HSE06 hybrid DFT gives tetragonal Sn₆Co₄Y(001) surface [I-42m, no. 121] (13.9 Å film) a calculated band gap of 0.0 eV.
r2SCAN+SOC gives tetragonal GaRuZrSc(110) surface [P4mm, no. 99] (11.5 Å film) a work function φ of 4.2 eV.